First-principles data

| formula | symmetry | case | functional | result |
|---|---|---|---|---|
| Pb2TiSnO6 | Amm2, No. 38 | shear strain of +1.2% between the [010] and [001] directions | SevenNet-0 (machine-learned potential) | strain energy 0.314 meV per atom; shear stress 0.595 GPa |
| ZrWMo4N6 | P3m1, No. 156 | at 8 gigapascals | rev-vdW-DF2 | near-Fermi-level density of states (DOS, window half-width ≈ 0.4 eV) 0.403 states/eV per atom |
| Hf5ZrN6 | P-62m, No. 189 | +0.75% [0001] uniaxial strain | CHGNet 0.3.0 (machine-learned potential) | average volume per atom 11.8 Å^3/atom |
| PbHgZn6S8 | P3m1, No. 156 | - | PET-MAD-S 1.6 (machine-learned potential) | heat of formation -0.82 eV per atom |